Computed values

According to DFT (LDA), Fe<sub>2</sub>NiSe<sub>4</sub> [C2/m] has a magnetic moment per atom of 0.50 Bohr magnetons per atom.
At the DFT-r2SCAN level, AlPbZnZr [Pmmm] (-0.8% biaxial strain in the (001) plane) shows a mean density of states in a window of roughly ±0.2 eV centred on E<sub>F</sub> of 0.418 states/eV per atom, an E<sub>strained</sub> − E<sub>unstrained</sub> of 0.956 meV atom⁻¹ and a ⟨σ<sub>∥</sub>⟩ (tension positive) of -0.829 GPa.
At the DFT-PBEsol level, ZrRuCoSi<sub>2</sub> [F222] shows a mean density of states in a window of roughly ±0.4 eV centred on E<sub>F</sub> of 0.529 states/eV per atom.
According to r²SCAN+SOC, Ni<sub>2</sub>Np [Fd-3m] has a theoretical energy band gap of 0.00 eV.